DFT results

- Al3Ca3Sn2Zn (No. 157), V_Al⁰ defect, 27-atom simulation cell, with respect to the elemental phases: DFT-PBEsol defect formation enthalpy ΔHf 1.03 eV
- LaNi2PSn (No. 129): MS-B86bl (remark: doubtful: it includes the strain energy of another functional's geometry) formation energy per atom -0.77 eV per atom
- TaVSi (Pnma), (001) surface, 15.7 Å film: DFT-r2SCAN D(E) averaged from about 0.2 eV below to about 0.2 eV above EF 0.551 states/eV per atom
- Sr2PtAuAl12 (I4/mmm): DFT (LDA) D(E) averaged from about 0.4 eV below to about 0.4 eV above EF 0.242 states/eV per atom, ΔH_mix relative to SrPtAl6 (P4/mmm) and SrAuAl6 (P4/mmm) -6.615 meV per atom